Calculated properties

At the r²SCAN+rVV10 level, HgAu2Se2 [C2/m] shows a V/N of 24.7 Å³/atom.

According to DFT (r2SCAN), aluminum vanadate (AlVO₄) [C2/m] has a ΔHf of -2.83 eV per atom.

According to r²SCAN+U fit to orders, Monte Carlo, gaspéite (nickel carbonate) has a Néel temperature TN from a fit to the energies of magnetic orderings of 17 K. Measurements on it find a Néel temperature of 30 K.

According to DFT (r2SCAN), AsOsP₃Si₂ [Cmc2₁] has a V/N of 17.0 Å³/atom.

At the r²SCANh level, cobalt trifluoride (CoF₃) [C2/c] shows an Eg (r2SCANh) of 2.90 eV.

According to DFT (r2SCAN), InN₃ [I4/mcm] has a crystallographic density Dx of 3.89 g/cm3 and a cohesive energy per atom of 3.72 eV per atom.

At the DFT (r2SCAN) level, Ba₃H₄O₉Sn₂ [C2/m] shows a V/N of 12.1 Å³/atom.

According to DFT (r2SCAN), Li4Co5O10 [R-3m] has a V/N of 8.2 Å³/atom.